DFT results

r²SCAN+D4 predicts that Li₂AgBi (space group Pnma, no. 62) has a bulk elastic modulus of 39 GPa.
r²SCAN gives LuNbO₃ (space group P1, no. 1) a calculated minimum direct band gap of 1.82 eV.
r²SCAN gives V₂Mn₂C₃ (space group R3̄m, no. 166) a formation enthalpy of -0.3 eV per atom.
r²SCAN+rVV10 predicts that Y₂RuO₅ (space group C2/m, no. 12) (remark: the magnetic order is undecided) has a maximum local moment m_max of 0.59 μ_B, a saturation magnetization of 0.00 T and a lowest energy among non-FM spin configurations, referenced to FM of -1 meV per magnetic atom.
r²SCAN gives Mn₂Pd (space group Fd3̄m, no. 227) a magnetization M of 0.0 μB per atom.
r²SCAN predicts that MgGa2SiO6 (space group P21/c) has a formation enthalpy of -2.6 eV per atom.
r²SCAN gives the (105) surface of La2MgMn2P2N2 (space group I4/mmm) an ionization potential of 3.6 eV.
r²SCAN+U gives arsenious oxide (As₂O₃) (space group R3m, no. 160) a formation enthalpy of -1.3 eV per atom. Measurements on As2O3 (monoclinic (claudetite), P21/c) find a formation enthalpy of -654.8 kJ/mol (298 K).
r²SCAN predicts that YBiS3 (space group Pnma) has a crystallographic density D_x of 5.01 g/cm^3 and an E_coh of 4.45 eV per atom.
r²SCAN+U gives NiPd2O3 (space group C2/c) a crystallographic density D_x of 7.48 g/cm^3 and an energy above the convex hull of competing phases of 139 meV/atom.
r²SCAN gives MgSi₃ (space group P3̄, no. 147) a crystallographic density D_x of 2.19 g/cm^3, an energy above the convex hull of competing phases of 109 meV/atom and an E_coh of 3.90 eV per atom.
r²SCAN predicts that Dy₂ScGe₂ (space group P4/mbm, no. 127) (remark: 4f moments left out) has a magnetization M of 0.1 μB per atom.